MgNb2Co2 (space group No. 127)
functional: r2SCAN meta-GGA
interband part of Im ε(ω) at a photon energy of 3 eV: 26
interband part of Im ε(ω) at a photon energy of 5 eV: 8.8

Au4GaBi2Sb (space group No. 10)
functional: r2SCAN meta-GGA
interband part of Im ε(ω) at a photon energy of 3 eV: 7.2
interband part of Im ε(ω) at a photon energy of 5 eV: 3.4